{"formula": "glaserite-type K3Na(SeO4)2", "sg": "P-3m1", "xc": "r2SCAN meta-GGA", "bulk modulus [GPa]": 34}